Simulation summary

We ran HSE06 ΔSCF on r²SCAN+rVV10 geometries on a C atom (in C6H18HfN3; bonded to 3 H and N; one of 6 alike) of the adsorbed product of the step O-H* + Hf(NMe2)4 → O-Hf(NMe2)3* + HNMe2 on hydroxylated wurtzite ZnO(0001) (5.6 bridging OH/nm²) (coverage 0.92 per nm²) (remark: not checked against measurements; the slab has an unscreened polarization field; the product may have lower forms) and found that its C 1s CLS referenced to C bonded to 3 H and N in free Hf(NMe2)4, average of 8 like atoms is -1.99 eV.
We ran rev-vdW-DF2 on the CH₃NH₂ adsorbate on the Al/Ru-terminated RuAl(110) facet (remark: this method missed its lab check) and found that its E_ads (negative if bound) is -1.24 eV and its E_form (ref. CH₄(g), NH₃(g), H₂(g)) is -0.20 eV.
We ran HSE06 on a substitutional boron dopant paired with a substitutional nitrogen dopant in cubic diamond (C) (charge -1, spin 1/2, about Cs symmetry, nucleus: C with 4 C at 1.53 to 1.54 Å, 3.74 Å from the atom with the most spin, mean of 2 alike) and found that its smallest-magnitude principal component of the carbon-13 HFC tensor is 11.8 MHz, its intermediate-magnitude principal value of the ¹³C hyperfine tensor is 12.0 MHz, its largest-magnitude principal value of the ¹³C hyperfine tensor is 15.0 MHz and its core contribution to A_iso(¹³C) is -0.63 MHz.
When the etch step Cl2(g) → Cl (on a further Ge) + Cl (on a further Si), with the surface's Si-Ge parted (the first reaction of Cl2 near the Si-Ge dimer bond of (*Ge)2(*GeH)SiH) on Si₀.₅Ge₀.₅(100)-(2×1) with one H per dimer atom (near the site: one Ge atom starts bonded to H at 1.54, Si at 2.40, Si at 2.41, Si at 2.44 Å, 1.22 nm² cell) is calculated with transition-state theory on RPBE//r²SCAN+rVV10 (remark: r2SCAN+rVV10 missed its lab check on barriers; another bond may react more easily; one random arrangement of the alloy), the log10 of the gas-surface reaction rate per open site in s⁻¹ at 1 Torr and 25 °C, gas phase as the initial state is -5.7, the log10 of the gas-surface reaction rate per open site in s⁻¹ at 1 Torr and 250 °C, gas phase as the initial state is -2.2 and the log10 of the gas-surface reaction rate per open site in s⁻¹ at 1 Torr and 600 °C, gas phase as the initial state is -0.2.
When a hafnium atom occupying a silicon lattice site paired with a nitrogen vacancy in beta-Si₃N₄ [P6₃/m] (charge 0, spin 1/2, on the N site with 3 Si at a mean 1.73 Å, about Cs symmetry, nucleus: N with 3 Si at 1.73 to 1.74 Å, 5.29 Å from the atom with the most spin, mean of 2 alike) is calculated with PBEsol on HSE06 geometries, the ¹⁴N isotropic hyperfine coupling constant is 1.73 MHz, the nitrogen-14 anisotropic hyperfine parameter (A∥ − a)/2 is 0.17 MHz, the quadrupolar coupling constant CQ for nitrogen-14 is -2.21 MHz and the Voronoi spin population of the atom is 0.003 electrons.
We ran transition-state theory on rev-vdW-DF2//r²SCAN+rVV10 on the etch step CH3F(g) → CH3 (on 1 Ta) + F (on 1 Ta) (CH3F breaking its C-F bond) on bare cubic TaN(100), distorted (1.54 nm² cell) (remark: not checked against measurements; its electronic state is in doubt; the ideal slab's distortion is peculiar to this cell) and found that its log10 of the gas-surface reaction rate per open site in s⁻¹ at 1 Torr and 25 °C, gas phase as the initial state is -0.4, its log10 of the gas-surface reaction rate per open site in s⁻¹ at 1 Torr and 250 °C, gas phase as the initial state is 1.1, its log10 of the gas-surface reaction rate per open site in s⁻¹ at 1 Torr and 600 °C, gas phase as the initial state is 2.1, its log10 of the unimolecular rate constant in s⁻¹ at 25 °C, adsorbed state to transition state is 7.1 and its log10 of the unimolecular rate constant in s⁻¹ at 250 °C, adsorbed state to transition state is 9.8.
We ran DLPNO-CCSD(T)/CBS//B3LYP-D4 plus ωB97M-V/SMD solvation with no outer waters and a literature proton hydration energy on the solution-phase equilibrium [Sn(H₃SiO₄)(H₂O)₄]⁺ ⇄ [Sn(H₃SiO₄)(OH)(H₂O)₂] + H⁺ + H₂O (solvent: water) (ligand, in any protonation state: silicate) (remark: the same calculation in ωB97M-V/SMD missed its lab check; the method's mean absolute error on like measurements is 4.4 log units) and found that its pKa (25 °C) is 0.6.
We ran HSE06 ΔSCF on r²SCAN+rVV10 geometries on a C atom (in C2H6N; bonded to 3 H and N; one of 2 alike) of reacted HfCp(NMe2)3 (split into C9H17HfN2 (on O) and C2H6N (on Sn)) on bare rutile SnO2(110) (coverage 0.78 per nm²) (remark: its lab check passed, but had no case like this; other products may be lower) and found that its C 1s core-level binding energy (CLBE, from the surface's pre-adsorption vacuum level, aligned to one measured peak) is 290.99 eV.
When the conversion of adsorbed CH₃C(N)NCH₂O and adsorbed oxygen into adsorbed CH₃C(N)NCHO and adsorbed OH on Cu(111) is calculated with RPBE//rev-vdW-DF2, the activation barrier from reactants adsorbed at infinite separation is 0.88 eV.
When an F atom (in F4W; bonded to W, and to Al of the surface; one of 3 alike) of the adsorbed product of the step WF5* → WF4* + F* (earlier: WF6 dissociates at its bond to F) on bare Al(111) (coverage 0.91 per nm²) is calculated with RPBE ΔSCF on r²SCAN+rVV10 geometries (remark: not checked against measurements; not fully relaxed in its magnetic state; may be in another magnetic state; the product may have lower forms), the F 1s binding energy shift relative to F bonded to W in gas-phase WF₆ (work function of the adsorbate-free surface added) is -3.70 eV.
When Ga-on-Hf substitutional defect near the amorphous HfO₂/amorphous InGa₃Zn₂O₈ heterointerface (5.8 Å into the amorphous HfO2 from interface 2, at a site bonded to 7 O) is calculated with HISS (remark: one site in one model; a metastable level in HSE06; the glass itself may hold the carrier; includes a wider rearrangement of the stack; the same calculation in HSE06 missed its lab check), the 0/-1 CTL referenced to the VBM of amorphous InGa₃Zn₂O₈ is 0.71 eV.
We ran HISS on Cl_O in low-density a-InGaZnO₄ (4.75 g/cm³) (at an O site originally bonded to Zn at 2.06 Å, In at 2.07 Å, In at 2.09 Å) (remark: a learned potential made the glass; not checked against measurements; one site in one model; includes a lasting rearrangement of the glass) and found that its reaction energy ΔE for V_O (charge 0) + ½Cl₂ → filled site (charge +1) with EF at the conduction band minimum (negative if favourable) is -1.09 eV and its reaction energy ΔE for V_O (charge +2) + ½Cl₂ → filled site (charge +1) with EF at the conduction band minimum (negative if favourable) is -2.83 eV.
When Ga solute in Ta₂C [P3̄m1] (rich limits set by the pure elements or spontaneous vacancies, ignoring other compounds) is calculated with r2SCAN (remark: not checked against measurements), the Q_int (equilibrium, Ta-rich, from the most stable site) is 5.78 eV and the Q_int (equilibrium, C-rich, from the most stable site) is 6.88 eV.
We ran r²SCAN ΔSCF on r²SCAN+rVV10 geometries on an N atom (bonded to 2 C and Hf, and to Al of the surface) of intact adsorbed Hf(NEtMe)4 on amorphous Al2O3 with 7.2 OH per nm² (coverage 0.45 per nm²) (remark: its lab check passed, but had no case like this; one small patch, and a learned potential made the glass; the surface is metastable, as it has a lower form; at best metastable, as a reacted form is lower) and found that its N 1s core-level binding energy (CLBE, from the surface's pre-adsorption vacuum level, aligned to one measured peak) is 403.31 eV.
When a Zn atom (bonded to 4 O; 3.67 Å from the defect) (the higher in coupling of 2 such) at interstitial H (charge -1; as H on metal; nearest metals Zn at 1.7 Å, Zn at 1.9 Å, Zn at 2.0 Å, Zn at 3.1 Å and Zn at 3.4 Å) in a-In–Ga–Zn–O with cation ratio In:Ga:Zn = 1:3:6 is calculated with HSE06 on r²SCAN geometries (remark: such values missed their lab check; a learned potential made the glass; usually not the lowest form at this charge; includes a lasting rearrangement of the glass), the C_Q(⁶⁷Zn) is 19.2 MHz.
We ran RPBE//rev-vdW-DF2 on SiCl₄/Ni(111) (remark: the same calculation in rev-vdW-DF2 missed its lab check) and found that its E_ads (negative if bound) is 0.34 eV and its E_form (ref. HCl(g), SiH₄(g), H₂(g)) is -2.41 eV.
We ran r²SCAN ΔSCF on r²SCAN+rVV10 geometries on a C atom (in C5H7O2; bonded to O and 2 C; one of 2 alike) of reacted acetylacetone (enol) (split into C5H7O2 (on Ti) and H (on O)) on bare rutile TiO2(110) (coverage 0.87 per nm²) (remark: other products may be lower) and found that its C 1s core-level binding energy (CLBE, from the surface's pre-adsorption vacuum level, aligned to one measured peak) is 292.89 eV.
We ran r2SCAN on an In atom (bonded to 6 O; 3.91 Å from the defect) at an O vacancy (charge 0; the missing O was bonded to 3 In; nearest metals In at 1.8 Å, In at 1.9 Å, In at 2.4 Å, Zn at 3.0 Å and In at 3.8 Å) in amorphous ternary oxide containing indium and zinc in a mole ratio of 5 to 1 (remark: such values missed their lab check, which had only other elements; a learned potential made the glass) and found that its ¹¹⁵In C_Q is 323 MHz and its quadrupolar asymmetry is 0.55.
We ran r²SCAN+rVV10 on rev-vdW-DF2 geometries on an ordered monolayer of the phosphonic acid C6H7O3P (R-PO(OH)2 → RPO3H* + H*, R = phenyl, H* on a surface anion) on clean h-La₂O₃(0001) surface (remark: not checked against measurements; a small difference, which magnifies errors; at one density or more, protons moved, so the layer isn't quite the equation's product; at one density or more, includes a rearrangement of the surface) and found that its ΔE_rxn per additional molecule for a coverage change from 2.99 to 3.74 nm⁻² (exothermic if negative) is -3.9 eV and its ΔE_rxn per additional molecule for a coverage change from 3.74 to 4.99 nm⁻² (exothermic if negative) is -0.2 eV.
We ran HSE06 on Ca on Hf's site next to interstitial Li in monoclinic HfO2 [P21/c] (charge 0, spin 1/2, about C1 symmetry, nucleus: Ca with 7 O at 2.21 to 2.41 Å and 1 Li at 2.34 Å, part of the defect, 2.36 Å from the atom with the most spin) (remark: this charge is never the stable one; the isotropic part lacks core polarization) and found that its ⁴³Ca hyperfine tensor eigenvalue of smallest absolute value is -0.86 MHz, its ⁴³Ca hyperfine tensor eigenvalue of intermediate absolute value is -0.90 MHz and its principal ⁴³Ca hyperfine coupling largest in magnitude is -5.95 MHz.
We ran r2SCAN on an O atom (bonded to 2 In and 1 Ga; 3.11 Å from the defect) at an O vacancy (charge +2; the missing O was bonded to 2 In, 1 Ga and 1 Zn; nearest metals Zn at 2.2 Å, Ga at 2.3 Å, In at 2.5 Å, In at 2.5 Å and Ga at 3.2 Å) in a-In–Ga–Zn–O with cation ratio In:Ga:Zn = 4:1:1 (remark: such values missed their lab check; a learned potential made the glass; includes a lasting rearrangement of the glass) and found that its nuclear quadrupole coupling constant C_Q of ¹⁷O is 5.45 MHz and its quadrupolar asymmetry is 0.33.
We ran r2SCAN on a Ga atom (bonded to 5 O at 1.86 to 2.00 Å) in amorphous In-Ga oxide (In:Ga = 3:1) (defect-free, quenched sample 6) (remark: such values missed their lab check; a learned potential made the glass; the sign means little, as η is near 1) and found that its ⁷¹Ga C_Q is 21.2 MHz and its quadrupolar asymmetry is 0.99.
When C₂H₅* → CH₃* + CH₂* on the Si/Ti-terminated C54-TiSi₂(131) surface, indexed with a < b < c is calculated with harmonic transition-state theory on rev-vdW-DF2 (remark: this method missed its lab check on barriers), the log10 of the forward rate constant in s⁻¹ at 200 °C is 3.4, the log10 of the forward rate constant in s⁻¹ at 300 °C is 5.2, the log10 of the forward rate constant in s⁻¹ at 400 °C is 6.5 and the log10 kb (s⁻¹ per site, unit coverages) at 300 °C is 2.9.
When PH3 adsorbed on bare RuO2(110) (coverage 0.85 per nm², reacted: split into PH2 (on O and Ru) and H (on Ru), 1 P-H bond opened) is calculated with rev-vdW-DF2 (remark: the same calculation in r2SCAN+rVV10 missed its lab check; other products may be lower), the reactive adsorption energy from the gas (negative if exothermic) is -1.95 eV.